We ran DFT-PBE on GeSiO4 (C2221, no. 20) and found that its unit-cell edge length a is 7.180 Å, its lattice parameter b is 7.189 Å, its unit-cell edge length c is 7.113 Å, its calculated density is 2.979 g/cc and its ⟨dNN⟩ is 1.655 Å.

We ran DFT-PBE on TaVC2 (R-3m, no. 166) and found that its unit-cell edge length a is 3.078 Å, its unit-cell edge length c is 14.89 Å, its calculated density is 10.44 g/cc, its ⟨dNN⟩ is 2.151 Å, its shortest V–neighbor distance in the first coordination shell is 2.133 Å and its first-shell V bond distance (max.) is 2.133 Å.

We ran DFT-PBE on MoWN2 (P-6m2, no. 187) ((0001)-plane biaxial strain: -2%) and found that its unit-cell edge length a is 2.815 Å, its unit-cell edge length c is 5.852 Å, its calculated density is 12.73 g/cc, its ⟨dNN⟩ is 2.169 Å, its shortest W–neighbor distance in the first coordination shell is 2.152 Å and its first-shell W bond distance (max.) is 2.152 Å.

We ran DFT-PBEsol on Co5Ge2Si3 (P4/mmm, no. 123) (at 6 GPa) and found that its unit-cell edge length a is 2.726 Å, its unit-cell edge length c is 14.47 Å, its calculated density is 8.099 g/cc, its ⟨dNN⟩ is 2.378 Å, its shortest Co–neighbor distance in the first coordination shell is 2.327 Å and its first-shell Co bond distance (max.) is 2.726 Å.

We ran DFT-PBE on TlYOSe (Pmm2, no. 25) ((010)-plane biaxial strain: -0.8%) and found that its unit-cell edge length a is 3.778 Å, its lattice parameter b is 4.666 Å, its unit-cell edge length c is 6.647 Å, its calculated density is 5.502 g/cc, its ⟨dNN⟩ is 2.493 Å and its shortest Tl–neighbor distance in the first coordination shell is 2.939 Å.

When Ti4MoN5 (C2/m) is calculated with DFT-PBEsol, the unit-cell edge length a is 9.926 Å, the lattice parameter b is 2.967 Å, the unit-cell edge length c is 7.352 Å, the calculated density is 6.319 g/cc, the ⟨dNN⟩ is 2.076 Å and the conventional unit-cell parameter β is 119.8 °.

We ran DFT-PBEsol on Ga3InN4 (P-4m2, no. 115) ((001)-plane biaxial strain: -1.2%) and found that its unit-cell edge length a is 3.216 Å, its unit-cell edge length c is 9.415 Å, its calculated density is 6.479 g/cc, its ⟨dNN⟩ is 1.972 Å, its shortest N–neighbor distance in the first coordination shell is 1.946 Å and its first-shell N bond distance (max.) is 2.125 Å.

We ran DFT-PBE on SnCd2GeO6 (R3, no. 146) and found that its unit-cell edge length a is 5.483 Å, its unit-cell edge length c is 13.68 Å, its calculated density is 7.163 g/cc, its ⟨dNN⟩ is 2.014 Å, its shortest Ge–neighbor distance in the first coordination shell is 1.925 Å and its first-shell Ge bond distance (max.) is 1.969 Å.

We ran DFT-PBEsol on NiCoO2 (R-3m, no. 166) (+0.75% uniaxial strain parallel to [0001]) and found that its unit-cell edge length a is 2.836 Å, its unit-cell edge length c is 15.16 Å, its calculated density is 7.059 g/cc, its ⟨dNN⟩ is 2.060 Å, its shortest Ni–neighbor distance in the first coordination shell is 2.052 Å and its first-shell Ni bond distance (max.) is 2.052 Å.

We ran PBE+D3(BJ) on TaNBr (P-3m1, no. 164) ((0001)-plane biaxial strain: +3%) and found that its unit-cell edge length a is 3.304 Å, its unit-cell edge length c is 22.95 Å, its calculated density is 8.418 g/cc, its ⟨dNN⟩ is 2.358 Å, its shortest Br–neighbor distance in the first coordination shell is 2.682 Å and its first-shell Br bond distance (max.) is 3.304 Å.

We ran DFT-PBEsol on InSbPAs (Pmm2, no. 25) ((010)-plane biaxial strain: +1.5%) and found that its unit-cell edge length a is 4.040 Å, its lattice parameter b is 5.503 Å, its unit-cell edge length c is 4.129 Å, its calculated density is 6.195 g/cc, its ⟨dNN⟩ is 2.685 Å and its shortest P–neighbor distance in the first coordination shell is 2.672 Å.

When Hg4Cd4S7Se (Pm, no. 6) is calculated with DFT-PBEsol, the unit-cell edge length a is 6.795 Å, the lattice parameter b is 4.170 Å, the unit-cell edge length c is 14.43 Å, the calculated density is 6.317 g/cc, the ⟨dNN⟩ is 2.540 Å and the conventional unit-cell parameter β is 90.02 °.

We ran DFT (LDA) on GaInP2 (P3m1) and found that its unit-cell edge length a is 3.951 Å, its unit-cell edge length c is 13.09 Å, its calculated density is 4.628 g/cc and its ⟨dNN⟩ is 2.399 Å.

We ran DFT-r2SCAN on Zn2As2O7 (C2/m) and found that its unit-cell edge length a is 6.651 Å, its lattice parameter b is 8.482 Å, its unit-cell edge length c is 4.807 Å, its calculated density is 4.963 g/cc, its ⟨dNN⟩ is 1.750 Å and its conventional unit-cell parameter β is 104.3 °.

We ran DFT-PBE on SiO2 (silica) (Fd-3m, no. 227) (at 1.5 GPa) and found that its unit-cell edge length a is 7.436 Å, its calculated density is 1.941 g/cc and its ⟨dNN⟩ is 1.610 Å. Experiment gives SiO2 (beta cristobalite, Fd-3m) at ambient pressure a = 7.16 Å. Experiment gives SiO2 (β-cristobalite (high), Fd-3m) at ambient pressure a density of 2.2 g/cm³ (high-temperature phase).

We ran DFT-PBE on WTiBi2O8 (C2, no. 5) and found that its unit-cell edge length a is 7.118 Å, its lattice parameter b is 11.45 Å, its unit-cell edge length c is 5.048 Å, its calculated density is 8.093 g/cc, its ⟨dNN⟩ is 1.948 Å and its conventional unit-cell parameter β is 129.2 °.

We ran DFT-PBEsol on LaZn5 (P6/mmm) (-0.8% biaxial strain in the (0001) plane) and found that its unit-cell edge length a is 5.310 Å, its unit-cell edge length c is 4.219 Å, its calculated density is 7.507 g/cc, its ⟨dNN⟩ is 2.684 Å, its shortest Zn–neighbor distance in the first coordination shell is 2.608 Å and its first-shell Zn bond distance (max.) is 2.655 Å. As measured, unstrained LaZn5 (Zn5Ca type, P6/mmm) has a = 5.43, c = 4.23 Å.

When Pb2Ni3Si3P6 (I-43m, no. 217) is calculated with DFT-PBE, the unit-cell edge length a is 9.952 Å.

We ran DFT-PBEsol on NaTlZn2F6 (Pmm2) (at 5 GPa) and found that its unit-cell edge length a is 3.983 Å, its lattice parameter b is 7.958 Å, its unit-cell edge length c is 3.992 Å, its calculated density is 6.195 g/cc and its ⟨dNN⟩ is 2.117 Å.

We ran PBE+D3(BJ) on 1T-hafnium disulfide (P-3m1, no. 164) and found that its unit-cell edge length a is 3.605 Å, its unit-cell edge length c is 5.746 Å, its calculated density is 6.229 g/cc, its ⟨dNN⟩ is 2.541 Å, its shortest Hf–neighbor distance in the first coordination shell is 2.541 Å and its first-shell Hf bond distance (max.) is 2.541 Å. Experimentally, HfS2 (P-3m1) has a = 3.632 Å (CdI2 type) and a density of 6.03 g/cm³.

We ran DFT-PBEsol on Ag2SeP (R-3m) and found that its unit-cell edge length a is 3.787 Å, its unit-cell edge length c is 17.69 Å, its calculated density is 7.382 g/cc, its ⟨dNN⟩ is 2.604 Å, its shortest P–neighbor distance in the first coordination shell is 2.569 Å and its first-shell P bond distance (max.) is 2.569 Å.

When NbAlO2Se2 (Cmmm, no. 65) is calculated with DFT-PBEsol, the unit-cell edge length a is 6.154 Å, the lattice parameter b is 8.728 Å, the unit-cell edge length c is 3.405 Å, the calculated density is 5.627 g/cc and the ⟨dNN⟩ is 2.119 Å.

We ran DFT (LDA) on a 2D sheet of SnHfSe4 and found that its unit-cell edge length a is 3.666 Å, its lattice parameter b is 6.616 Å, its ⟨dNN⟩ is 2.654 Å and its z_max − z_min of the atomic positions is 3.160 Å.

We ran DFT-PBEsol on eskolaite (chromium(III) oxide) (-2.25% uniaxial strain parallel to [0001]) and found that its unit-cell edge length a is 4.894 Å, its unit-cell edge length c is 13.43 Å, its calculated density is 5.437 g/cc, its ⟨dNN⟩ is 1.938 Å, its shortest Cr–neighbor distance in the first coordination shell is 1.938 Å and its first-shell Cr bond distance (max.) is 1.995 Å. As measured, unstrained Cr2O3 (R-3c) has a density of 5.21 g/cm³ (specific gravity). As measured, unstrained Cr2O3 (corundum, R-3c) has a = 4.93, c = 13.56 Å.